Calculated properties

With r2SCAN, we obtain for C impurity on the As site at the Pt(001)/GaAs(001) interface (0.78×10¹⁴ atoms/cm²) (remark: an idealized interface; this method failed its lab check on Si and Ge) an energy to transfer the dopant from the GaAs interior to the interface of -0.58 eV and a change in electron barrier height upon doping of 0.07 eV.

With r²SCAN with HSE06 band edges, we obtain for the NbPd3/Si(001) interface (remark: this method failed its lab check) an electron Schottky barrier of 0.48 eV and a hole Schottky barrier of 0.63 eV.

With r²SCAN+rVV10, we obtain for bcc Nb(110) on a tetragonal InGaSb2(100) [zincblende (110)] substrate (remark: this method failed a lab check: work of separation) a separation work of 2.35 J/m^2.

With r2SCAN, we obtain for an a-Si0.9Hf0.1O2/GaP gate stack (remark: a learned potential made the glass; this method failed its lab check) a mass density of the insulator of 2.778 g cm⁻³ and a high-frequency dielectric constant of the insulator of 2.253.

With r2SCAN, we obtain for PdGa on ZnTe(110) an interface energy of 1.06 J/m^2.

Calculations on P63/mmc Ti2AlN(0001) on Fm-3m NbN(100) with r²SCAN+rVV10 yield a separation work of 3.60 J/m^2, a minimum atom–atom distance between film and substrate of 2.08 Å and a work function difference (film minus the substrate) of 1.67 eV.

Calculations on P-4m2 HgCdTe2(001) [zincblende (100)] on F-43m CdTe(100) with r²SCAN+rVV10 with dielectric-dependent hybrid r²SCAN band edges (remark: not checked against measurements) yield a VBM of the film relative to the substrate of 0.32 eV and a CBM of the film relative to the substrate of -0.80 eV.

With r2SCAN, we obtain for the TaSi2/Si(110) interface, with segregated Cl an interface energy of 1.50 J/m^2.

Calculations on Al0.0625Ga0.9375P0.1875Sb0.8125/MgSe, pseudomorphic on AlP0.25Sb0.75(110) with HSE06 + spin-orbit coupling (remark: this method failed a lab check: barrier for electrons) yield a CBM of the second layer relative to the first layer of 0.175 eV.

With r²SCAN+rVV10, we obtain for cubic ZnSe(100) on an orthorhombic BaZnOS(010) substrate a separation work of 0.55 J/m^2, a minimum atom–atom distance between film and substrate of 2.36 Å and an interface dipole of 0.81 eV.

Calculations on the TiAl/BAs(001) interface with r²SCAN with HSE06 band edges (remark: this method failed a lab check: a barrier's change between two contacts on one III–V crystal; this method failed a lab check: a barrier's change between two nitrides or other such compounds on Si or Ge) yield an electron Schottky barrier of 1.12 eV and a hole Schottky barrier of 0.64 eV.

Calculations on NbRh on Si(001) with r2SCAN yield an interface energy of -0.54 J/m^2.

Calculations on the TaSi2/Si(111) interface, with segregated La with r²SCAN with HSE06 band edges (remark: this method failed its lab check) yield an electron Schottky barrier of 0.29 eV and a hole Schottky barrier of 0.83 eV.

Calculations on the Ta/3C-SiC(110) interface with r²SCAN with HSE06 band edges (remark: this method failed its lab check) yield an electron Schottky barrier of 0.32 eV and a hole Schottky barrier of 1.90 eV. In experiments on Ta on SiC (4H), the Schottky barrier for electrons is 1.1 eV (film, (0001) face, n-type, I-V).

With r²SCAN with HSE06 band edges, we obtain for In on CdZnTe2(001) (remark: this method failed a lab check: a barrier's change between two contacts on one III–V crystal; this method failed a lab check: a barrier's change between two nitrides or other such compounds on Si or Ge) an electron Schottky barrier of 0.53 eV and a hole Schottky barrier of 0.95 eV.

Calculations on orthorhombic MgTi2O5(110) on an orthorhombic SrCO3(101) substrate with r²SCAN+rVV10 yield a separation work of 0.77 J/m^2, a minimum atom–atom distance between film and substrate of 1.99 Å and an interface dipole of 0.20 eV.